Calculations on an O atom (bonded to 3 Ga; 3.60 Å from the defect) at an O vacancy (charge +2; the missing O was bonded to 3 Ga; nearest metals Ga at 2.1 Å, Ga at 2.1 Å, Ga at 2.2 Å, Ga at 3.1 Å and Ga at 3.1 Å) in amorphous Ga2O3 (a-Ga2O3) with r2SCAN (remark: not checked against measurements; a learned potential made the glass; without the cell's charged background, about 0.2 eV higher per unit of positive charge; with the core hole its sign may differ) yield an initial-state ΔBE(O 1s) vs. the O mean in the defect-free film of -0.30 eV and an initial-state O 1s core-level binding energy shift relative to the same atom in the defect-free structure of 0.11 eV.
With rev-vdW-DF2 with HSE06 band edges, we obtain for Co on Mg's site in MgZn3Se4 (space group P-43m) (an ordered alloy, with the pure elements as reservoirs) (remark: not checked against measurements) a defect formation energy with EF halfway between the VBM and CBM of 2.73 eV and a favored charge state for the Fermi level at the gap center of 0.00 e.
Calculations on an O atom (of a hydroxyl; neighbours Ga at 1.85 Å (which has 4 O), Ga at 1.87 Å (4 O); H at 1.053 Å; 1.05 Å from the defect) at interstitial H (charge +1; as a hydroxyl; nearest metals Ga at 2.2 Å, Ga at 2.4 Å, Ga at 2.6 Å, Ga at 3.1 Å and Zn at 3.3 Å) in amorphous ternary oxide containing gallium and zinc in a mole ratio of 2 to 1 (1 eV broadening applied, energy calibrant: measured ZnO peak) with r²SCAN with a full core hole (remark: not checked against measurements; a learned potential made the glass) yield an O K-edge absorption intensity at the top of peak 1 of 2 (as a cross section) of 0.94 Mb and a X-ray absorption cross-section σ at the 2nd of 2 O K-edge peaks of 1.59 Mb.
With LAK on r²SCAN geometries, we obtain for an O atom (bonded to 1 In and 2 Ga at 1.82 to 2.16 Å) in amorphous ternary oxide containing indium and gallium in a mole ratio of 1 to 1 (no defects, quench #5) (remark: such values missed their lab check; a learned potential made the glass) a ¹⁷O C_Q of 3.26 MHz.
Calculations on the reaction Ti(C6H6)2* → Ti(cyclo[CCHCHCHCHCH])(C6H6)* + H* on N/Ti-terminated TiN(100) with r²SCAN+rVV10//rev-vdW-DF2 (remark: this method puts whole depositions too far uphill) yield a surface reaction energy ΔE, each adsorbate in its own cell of -0.14 eV.
Calculations on a C atom (bonded to 3 H and N; one of 4 alike) of intact adsorbed Zr(NEtMe)4 on a-Al2O3 functionalized with OH at 7.2 groups/nm² (at a coverage of 0.45/nm²) with PBEsol ΔSCF on r²SCAN+rVV10 geometries (remark: its lab check passed, but had no case like this; one small patch, and a learned potential made the glass; the surface is metastable, as it has a lower form; at best metastable, as a reacted form is lower; a bond of the surface opens) yield an EB(C 1s) (adsorbate-free surface E_vac = 0, calibrated to one experimental line) of 290.44 eV.
Calculations on the reaction NH2(g) + H* → NH3(g) (abstraction by a radical) at a surface C atom on diamond(111):H (0.88 nm² slab cell) with HSE06-D3(BJ)//r²SCAN+rVV10 (remark: r2SCAN+rVV10 missed its lab check on barriers) yield an activation energy with respect to the adsorbed reactant of 0.18 eV, a saddle-point energy relative to the separated reactants of 0.03 eV, an activation energy of the reverse reaction starting from the adsorbed products of 0.66 eV and an Ea,overall incl. desorption (largest energy increase from any state to a later one) of 0.22 eV.
With TASK on r²SCAN+rVV10 geometries, we obtain for an MFM capacitor of tetragonal (P4mm) PbZr0.5Ti0.5O3 (001) with its TiN(001) top and bottom electrodes shorted (16 cation planes thick, ending in (Zr,Ti)O2 below and PbO above, ordered alloy, rock-salt TiN strained to fit the film, abrupt single-domain model, polarized toward the top interface) (remark: the same calculation in HSE06 missed its lab check; the electrode is strained by up to 5.5%; sensitive to spin) an electron Schottky barrier height with polarization pointing away from the interface of 0.49 eV, an n-type Schottky barrier with polarisation pointing towards the interface of 0.51 eV, a Schottky barrier for holes ΦBp (P away from the contact) of 2.91 eV and a hole injection barrier at the electrode to which the polarization points of 2.89 eV.
With r²SCAN+rVV10, we obtain for the band of the symmetric Hf-N stretch of N bonded to two C and Hf (mixed with the rock of CH3 bonded to N; symmetric N-C stretch of CH3 bonded to N; one mode per cell) at the reacting site after the step O-H* + Hf(NMe2)4 → O-Hf(NMe2)3* + HNMe2 on AlN(10-10) passivated with one OH group on every outermost Al and one H atom on every outermost N (lateral cell size 0.9 nm²) (remark: noisy force constants; the product may have lower forms) a longitudinal Cartesian force constant between the bonded atoms of 15.9 eV/Å² and a contribution of the assigned motion to the band of 41 %.
With LAK on r²SCAN geometries, we obtain for an O atom (bonded to 2 Ga and 1 Zn; 2.37 Å from the defect) at an O vacancy (charge +2; the missing O was bonded to 3 Ga; nearest metals Ga at 1.8 Å, Ga at 2.4 Å, Ga at 2.6 Å, Ga at 2.9 Å and Ga at 3.3 Å) in amorphous Ga-Zn oxide (Ga:Zn = 5:1) (remark: such values missed their lab check; a learned potential made the glass; includes a lasting rearrangement of the glass) a ¹⁷O C_Q of 5.59 MHz.
With HSE06 at r²SCAN's lattice, we obtain for Ge on Y's site next to interstitial H in cubic Y2O3 (space group Ia-3) (charge +2, C1 symmetry) a length of the defect's H-O bond of 0.983 Å and a H...O separation between the hydrogen of the defect and the closest acceptor it points towards of 1.779 Å.
Calculations on Mo randomly substituted for Zr in zirconium nitride (ZrN) (space group Fm-3m) (24% of Zr sites, equivalent to 12.0 per 100 total lattice sites) with r²SCAN on PBEsol geometries yield an electronic density of states at the Fermi energy, N(EF) of 0.24 states/(eV atom).
Calculations on the reaction O-Sb(OEt)2* + H2O + H2O → O-Sb(OH)(OEt)* + EtOH + H2O (co-reactant's ligand exchange; following O-H* + Sb(OEt)3 → O-Sb(OEt)2* + EtOH; the grafted Sb is bonded to one O of the surface) on hydroxylated α-cristobalite SiO2(101) with 4.9 single silanols per nm² (1.63 nm² slab cell) with rev-vdW-DF2//r²SCAN+rVV10 (remark: r2SCAN+rVV10 missed its lab check on barriers) yield an activation energy with respect to the adsorbed reactant of 0.76 eV, a saddle-point energy relative to the separated reactants of -0.52 eV, an activation energy of the reverse reaction starting from the adsorbed products of 0.07 eV and an Ea,overall incl. desorption (largest energy increase from any state to a later one) of 1.53 eV.
Calculations on N migration by the interstitial mechanism in TaSi2 (space group P6222) (in the fastest direction, within the (001) plane, under 1 bar each of NH3 and H2, as if the solution stayed dilute and no compound formed) with PBEsol + harmonic transition-state theory on rescaled r²SCAN geometries and vibrations (remark: not checked against measurements; a lower path may have been missed) yield a log10 permeability in atoms/(m·s) at 100 °C of -21.6, a log10 permeability in atoms/(m·s) at 400 °C of -1.6 and a log10 permeability in atoms/(m·s) at 800 °C of 7.9.
Calculations on Cl on S's site next to interstitial H in 2H-WS2 (space group P63/mmc) (2H polytype, at the measured lattice, charge 0, Cs symmetry, atom: the defect's H, with 1 W and 1 Cl as neighbours) with r2SCAN yield a W-H-Cl angle of 158 degrees.
With HSE06 on r²SCAN+rVV10 geometries, we obtain for Ca and Hf co-doped wurtzite AlN (8.33% and 8.33% of cation sites, respectively) (biaxially strained (-1%) (0001) film, single Al40Ca4Hf4N48 SQS, coherent polarization reversal through the layered hexagonal phase) a calculated E_gap (at the transition state) of 2.98 eV.
Calculations on the elementary step H2(ads) + Cl(ads) → HCl(ads) + H(ads) on Al/Ir-terminated IrAl(110) at a precoverage of 7.8 Cl nm⁻² (simulation cell of 1.02 nm² in the surface plane) with optB88-vdW//rev-vdW-DF2 (remark: the same calculation in rev-vdW-DF2 missed its lab check on clean surfaces' barriers; the layer rearranges into a higher form than its reference, and a lower one may exist; the clean surface's value is doubtful; it binds differently on the clean surface) yield a ΔEa,app (covered − clean), with gas-phase reference states of 0.80 eV.
Calculations on gaseous TeMePh (name: methyl(phenyl)tellurium) with binary-encounter-Bethe (BEB) theory on G0W0 levels//ωB97X-D3(BJ) (remark: not checked against measurements) yield an energy of the electron-impact ionisation cross-section maximum of 65 eV.
Calculations on amorphous Ru46W28N26 with one W atom replaced by Re (average over sites) with RPBE on r²SCAN geometries (remark: not checked against measurements; a learned potential made the glass; only 2 sites gave a value) yield a substitution energy relative to bulk Re and bulk W of 0.65 eV.
With PBEsol, we obtain for a foreign Au atom on the (111) crystal face of copper (Cu) (space group Fm-3m) (gold adatom in a threefold fcc hollow of the terrace, coverage of one atom per 7.6 Å of step, on unreconstructed vicinal (332) with terraces of width 11.7 Å and close-packed B steps exposing triangular microfacets) (remark: converged only to about 0.04 eV) a work function change relative to the clean surface of -0.11 eV.
Calculations on a 6-atom Pd cluster on the β-Si3N4(10-10) surface terminated by 4.5 NH2 and 4.5 NH per nm² (lowest-energy isomer identified, without surface reaction) with r²SCAN+rVV10 (remark: this method missed its lab check; an atom lies within the surface) yield a binding energy per atom relative to free atoms (positive = bound) of 2.84 eV, an energy to split into supported clusters of 4 and 2 atoms of 1.99 eV and an energy to split into supported clusters of 3 and 3 atoms of 2.59 eV.
With r²SCAN on HSE06 geometries, we obtain for F on C's site next to vanadium (V, which isn't a vacancy) on Si's site in 4H-SiC (space group P63mc) (4H polytype, charge +2, spin 1, on the hexagonal site of C and the quasi-cubic site of Si, about C1 symmetry, nucleus: Si with 4 C at 1.85 to 1.91 Å, 3.1 Å from the atom with the most spin, mean of 2 alike) a N↑ − N↓ in the atom's Voronoi cell of 0.009 electrons.
Calculations on V_O with 2 La replacing 2 adjacent Hf near the a-HfO2/a-SiO2 interface (at a depth of 5.5 Å in amorphous HfO2 from interface 1) with HSE06 (remark: one site in one model; shallow levels aren't counted; includes a wider rearrangement of the stack) yield a stable charge state at the VBM of amorphous HfO2 of 0.00 e and a stable charge state at the CBM of amorphous HfO2 of -2 e.
Calculations on chromium at the zinc position (Cr_{Zn}) in indium gallium zinc oxide (ZnInGaO4) (space group R3m) (ordered approximant, q = +2 defect with 2 unpaired e⁻, 1E20 defects/cc, free-carrier scattering not included) with PBEsol (partly with r²SCAN force constants) + T-matrix and Boltzmann transport (remark: the same calculation in r2SCAN missed its lab check on dopants that give free carriers; the defect's scattering is probably a little low; leaves out scattering by the defect's spin or reorientation; the real, disordered material conducts heat much less well) yield a mean phonon relaxation rate due to defect scattering at 0.5 THz of 0.018 ns⁻¹, a mean phonon relaxation rate due to defect scattering at 1.5 THz of 3.7 ns⁻¹ and a mean phonon relaxation rate due to defect scattering at 3 THz of 41 ns⁻¹.